Computed values

orthorhombic KTe [Pbam, No. 55]; PET-OMAD-S (machine-learned potential); bulk modulus B$_{0}$ 17 GPa
monoclinic Ga$_{2}$ZnSnN$_{4}$ [Pm, No. 6]; TASK; orientationally averaged effective hole mass (harmonic average) 0.460 mₑ
trigonal SnGe$_{7}$Si$_{4}$ [P3m1, No. 156]; r2SCAN (remark: without LO-TO splitting); highest optical phonon frequency at Γ 393 cm⁻¹
monoclinic BiSbAlS$_{4}$Br [Cm, No. 8], biaxially strained by -0.8% in the (001) plane; rVV10; energy difference ΔE with respect to the unstrained lattice 0.823 meV per atom; mean biaxial stress (tension positive) -0.683 GPa